DFT results

crystal  space group  method  cell volume per atom [Å³ per atom]
ScZr2Ni2  #12  DFT (r2SCAN)  18
Mg9NiAu6  #221  DFT (r2SCAN)  17